Task: estimate the MACE-MPA-0 (machine-learned potential) result for the ordered Hf0.5Ti0.5O2 (1 1 0) surface (No. 109) (9.4 Å film).
Answer: surface energy per unit area 0.80 J/m²

Task: estimate the PET-OMat-S (machine-learned potential) result for the AgCuInPd (11-20) surface (No. 156) (9.1 Å film).
Answer: surface energy per unit area 0.60 J/m²

Task: estimate the SevenNet-l3i5 (machine-learned potential) result for the AlGaPSb (11-20) surface (No. 160) (4.1 Å film).
Answer: surface energy per unit area 0.41 J/m²

Task: estimate the PET-OMat-S (machine-learned potential) result for the (111) surface of L12 TaCo3 (Pm-3m) (10.4 Å film).
Answer: surface energy per unit area 2.41 J/m²

Q: What does DFT (LDA) give for the zinc-blende BN (1 1 0) surface (16.7 Å film)?
A: The surface energy per unit area is 3.48 J/m².

In the lab, CTa (phase not stated) shows a mean surface energy of 1.29 J/m² (1373 K).
Q: What does DFT-PBEsol give for the rock-salt CTa (0 0 1) surface (No. 225) (11.2 Å film) (remark: doubtful: it includes the strain energy of another functional's geometry)?
A: The surface energy per unit area is 1.83 J/m².

Task: estimate the optB88-vdW result for the CGe4Sn (11-20) surface (No. 156) (3.9 Å film) (remark: doubtful: it includes the strain energy of another functional's geometry).
Answer: surface energy per unit area 0.42 J/m²

Q: What does DFT-PBE give for the As2BaNi2 (0 0 1) surface (No. 12) (11.7 Å film) (remark: doubtful: it includes the strain energy of another functional's geometry)?
A: The surface energy per unit area is 0.56 J/m².

Q: What does DFT-PBEsol give for the AsGaIn2P2 (0 1 0) surface (No. 44) (8.2 Å film)?
A: The surface energy per unit area is 0.68 J/m².

Task: estimate the DFT-r2SCAN result for the O4TiW (1 0 0) surface (No. 31) (4.3 Å film).
Answer: surface energy per unit area 1.63 J/m²

Task: estimate the SevenNet-l3i5+D3(BJ) (machine-learned potential) result for the GaIn2N4Sc (11-20) surface (No. 166) (4.8 Å film).
Answer: surface energy per unit area 1.96 J/m²

Q: What does LAK give for the PtSbY (1 1 0) surface (No. 216) (9.2 Å film) (remark: doubtful: it includes the strain energy of another functional's geometry)?
A: The surface energy per unit area is 1.06 J/m².

Task: estimate the DFT-PBEsol result for the CMnV (1 0 0) surface (No. 119) (5.9 Å film) (remark: doubtful).
Answer: surface energy per unit area 2.33 J/m²

Task: estimate the DFT-PBE result for the Ge2Nb (0 0 1) surface (No. 139) (12.7 Å film) (remark: doubtful: it includes the strain energy of another functional's geometry).
Answer: surface energy per unit area 1.17 J/m²

Task: estimate the DFT (LDA) result for the NbO4Ti (1 0 0) surface (No. 65) (13.2 Å film) (remark: doubtful: it includes the strain energy of another functional's geometry).
Answer: surface energy per unit area 1.04 J/m²

Q: What does AM05 give for the dhcp La (0001) surface (6.1 Å film)?
A: The surface energy per unit area is 0.88 J/m².

Task: estimate the MACE-MPA-0 (machine-learned potential) result for the NiPdSi2 (0 0 1) surface (No. 11) (11.8 Å film).
Answer: surface energy per unit area 1.56 J/m²

Q: What does MACE-MPA-0+D3(BJ) (machine-learned potential) give for the ordered In0.5Ga0.5N (11-20) surface (No. 160) (8.5 Å film)?
A: The surface energy per unit area is 1.54 J/m².

Task: estimate the DFT-PBEsol result for the GaMgO4Sc (11-20) surface (No. 160) (4.9 Å film).
Answer: surface energy per unit area 1.35 J/m²

Task: estimate the DFT-PBEsol result for the HfO4Ta (1 0 1) surface (No. 123) (11.5 Å film).
Answer: surface energy per unit area 1.02 J/m²

Task: estimate the DFT-PBEsol result for the Ga2InSb3 (11-20) surface (No. 156) (8.8 Å film).
Answer: surface energy per unit area 0.47 J/m²

Q: What does SevenNet-0+D3(BJ) (machine-learned potential) give for the CeNa2Se4Y (0 1 0) surface (No. 12) (4.2 Å film)?
A: The surface energy per unit area is 0.77 J/m².

Task: estimate the PET-OMAD-S+D3(BJ) (machine-learned potential) result for the ordered Sc0.5Ga0.5N (1 0 0) surface (No. 31) (8.3 Å film).
Answer: surface energy per unit area 1.88 J/m²

Task: estimate the MACE-MPA-0 (machine-learned potential) result for the ordered Zn0.5Cd0.5Te (1 1 0) surface (No. 122) (6.7 Å film).
Answer: surface energy per unit area 0.19 J/m²